Simulation summary

Task: estimate the r²SCAN result for AuAlSe2 (P-3m1).
Answer: volume per atom 20.1 A^3/atom

Task: estimate the EAM (force field) result for orthorhombic ordered W₀.₅Mo₀.₅ (No. 65) (+0.8% uniaxial strain parallel to [001]).
Answer: volume per atom 15.9 A^3/atom